First-principles data

* La36NbW5O72 (P-1), element: Nb: a learned potential, harmonic, on a structure that the potential relaxed and DFT didn't wavenumber of the lowest-lying q = 0 optical phonon computed with an ML potential (negative for an unstable mode) -1095 cm^-1, highest Γ-point phonon frequency without LO-TO splitting (machine-learning potential) 766 cm^-1, wavenumber of the largest imaginary mode from a machine-learned force field (written as negative, 0 if absent) -1095 cm^-1, upper limit of the phonon spectrum predicted by an ML potential 776 cm^-1
* KScO2 (#166), neutral O monovacancy, at the O-rich extreme: r2SCAN formation energy E_f 7.20 eV
* Cu16In7SbO32 (#5): r2SCAN modulus of rigidity (G) 64 GPa, tensile modulus 170 GPa
* Zr3Tc (#71): r2SCAN, harmonic lowest zone-center optical phonon frequency from r2SCAN (imaginary modes shown as negative) 90 cm^-1, highest optical phonon frequency at the Gamma point calculated with r2SCAN without LO/TO splitting 204 cm^-1, r2SCAN frequency of the softest cell-doubling mode (imaginary shown as negative) 58 cm^-1, wavenumber of the largest imaginary mode at the r²SCAN level (written as negative, 0 if absent) 0 cm^-1, highest r2SCAN phonon frequency 216 cm^-1, first moment of the normalized r2SCAN phonon density of states 146 cm^-1
* Sc6SbS4 (#63): r2SCAN bulk elastic modulus 92 GPa
* LuCu2Si2 (#139): r2SCAN volumetric mass density 7.92 g/cm³, E_compound − E_competing phases -77 meV/atom, cohesive energy 4.86 eV per atom, density of states at the Fermi level 0.19 per eV per atom
* As2Te2S (P21/c): r2SCAN+rVV10 V/N 28.3 A^3/atom
* La3GaSi3 (#44): r2SCAN (remark: the magnetic order is undecided) net magnetization 0.14 μ_B/atom
* 12R-Cs2NaAlF6: an optimally tuned hybrid (PBE-based, with a spin-orbit correction) calculated Eg,dir − Eg,fund (OT hybrid functional) 0.00 eV
* NaBa4Al2B8O18Cl3 (#102): an estimate of Ce³⁺'s light (r2SCAN+U ΔSCF and a learned potential's force constants, scaled to measurement) estimated photon energy of 5d → 4f emission from trivalent cerium 3.78 eV
* ZnMnGeO4 (#62): r2SCAN+U calculated bandgap 1.77 eV
* ScMo2O6 (#136): r2SCAN V/N 11.5 A^3/atom
* Co2AuTe4 (#227): r2SCAN+rVV10 modulus of rigidity (G) 30 GPa, tensile modulus 81 GPa
* normal spinel Mg2SnO4 (Fd-3m): HSE06 with spin-orbit coupling where it matters, over all directions effective mass of electrons 0.33 mₑ
* V2Mn3Ga (P-3m1), (11-20) surface, slab: large: BEEF-vdW, on RPBE's structures BEEF-vdW hydrogen adsorption energy E_ads -0.71 eV
* Ca2Au2Bi (P4/mbm), (201) surface: r2SCAN+rVV10 workfunction 3.55 eV
* TaSn (P213), (201) surface: r2SCAN workfunction 4.28 eV
* MgNi2F6 (#136): r2SCAN volumetric mass density 4.30 g/cm³, E_compound − E_competing phases 4 meV/atom, cohesive energy 4.58 eV per atom
* Sn3WO6 (#15): a search for surface states (r2SCAN) calculated total extent of surface states into the band gap 0.00 eV, calculated in-gap extent of occupied surface states above the bulk VBM 0.00 eV, calculated in-gap extent of unoccupied surface states below the bulk CBM 0.00 eV
* GdSb (Fm-3m): r2SCAN+rVV10 volumetric mass density 7.64 g/cm³, E_compound − E_competing phases -214 meV/atom, cohesive energy 4.90 eV per atom, density of states at the Fermi level 0.12 per eV per atom
* Hf2AlSi2 (#71), (011)-oriented surface: r2SCAN workfunction 4.17 eV
* BaYPd8B2 (#191), (10-10)-oriented surface: r2SCAN E_surf 1.41 J/m²
* SrGeSe2 (#26): r2SCAN+rVV10 V/N 25.8 A^3/atom
* CaZnPb (#186): r2SCAN volumetric mass density 6.99 g/cm³, E_compound − E_competing phases -13 meV/atom, cohesive energy 2.61 eV per atom, density of states at the Fermi level 0.10 per eV per atom